In3Bi3Se7S (R3m)
functional: DFT (LDA)
DOS within ~0.4 eV of EF: 0.239 states/eV per atom